Task: estimate the PBE result for the (001) surface plane of fcc gold (d_slab = 14.6 Å).
Answer: mean distance to the nearest neighbour 2.943 Å, distance between the film's outermost nuclei 12.50 Å and shortest distance between two atoms 2.936 Å

Q: What does PBEsol give for the (11-20) surface plane of CrFeTe2 (space group No. 164) (d_slab = 4.0 Å)?
A: The mean distance to the nearest neighbour is 2.580 Å, the distance between the film's outermost nuclei is 2.800 Å and the shortest distance between two atoms is 2.563 Å.

Task: estimate the PBE result for the (110) surface of CoNi4Al5 (space group P4/m) (13.7 Å film).
Answer: mean distance to the nearest neighbour 2.455 Å, distance between the film's outermost nuclei 12.64 Å and shortest distance between two atoms 2.380 Å

Q: What does PBE give for the (001) surface plane of rock-salt barium sulfide (d_slab = 19.3 Å)?
A: The mean distance to the nearest neighbour is 3.163 Å, the distance between the film's outermost nuclei is 15.96 Å and the shortest distance between two atoms is 3.132 Å.

Q: What does PBE give for the (0001) surface plane of beta-germanium nitride (d_slab = 4.7 Å)?
A: The mean distance to the nearest neighbour is 1.816 Å, the distance between the film's outermost nuclei is 3.858 Å and the shortest distance between two atoms is 1.762 Å.

Task: estimate the PBE result for the (100) surface plane of Ni3IrGe2Si2 (space group No. 107) (d_slab = 4.6 Å).
Answer: mean distance to the nearest neighbour 2.367 Å, distance between the film's outermost nuclei 2.495 Å and shortest distance between two atoms 2.318 Å

Q: What does PBE+D3(BJ) give for a two-dimensional (2D) nanosheet of ordered Hf0.5Zr0.5S2 (space group No. 12) (1-layer slab)?
A: The mean distance to the nearest neighbour is 2.548 Å, the height between the outermost atoms is 2.917 Å, the lattice constant a is 3.635 Å and the lattice constant b is 6.291 Å.

Task: estimate the PBEsol result for the (001) surface plane of nickel monosilicide (space group No. 59) (d_slab = 14.0 Å).
Answer: mean distance to the nearest neighbour 2.328 Å, distance between the film's outermost nuclei 12.54 Å and shortest distance between two atoms 2.321 Å

Q: What does PBE give for the (11-20) surface plane of ordered SnSe0.5Te0.5 (space group No. 166) (d_slab = 4.4 Å)?
A: The mean distance to the nearest neighbour is 2.832 Å, the distance between the film's outermost nuclei is 2.134 Å and the shortest distance between two atoms is 2.778 Å.

Task: estimate the PBEsol result for the (100) surface of Cu2Sb (space group P4/nmm) (5.9 Å film).
Answer: mean distance to the nearest neighbour 2.513 Å, distance between the film's outermost nuclei 4.162 Å and shortest distance between two atoms 2.464 Å

Task: estimate the rVV10 result for a two-dimensional (2D) nanosheet of TiSnSe4 (space group No. 31) (1-layer slab).
Answer: mean distance to the nearest neighbour 2.632 Å, height between the outermost atoms 3.196 Å, lattice constant a 3.676 Å and lattice constant b 6.687 Å

Task: estimate the PBE result for the (11-20) surface plane of ordered CdS0.5Se0.5 (space group No. 166) (d_slab = 7.9 Å).
Answer: mean distance to the nearest neighbour 2.595 Å, distance between the film's outermost nuclei 6.501 Å and shortest distance between two atoms 2.555 Å